According to r2SCAN (CP2K, on a learned potential's structure, spin orbit: False), Ga hopping along Ge(for Si²⁺)-O-Si²⁺ at a Si(001)/SiO2 interface, model B (across 13: Si-O-Si 143°) has a net energy change on hopping of 0.921 eV and a hopping barrier of 1.01 eV.